First-principles data

B$_{2}$NP (P$\bar{6}$m2, no. 187), at 4 GPa
functional: PBE+D3
m$_{h}$* (harmonic average over directions): 0.084 m_e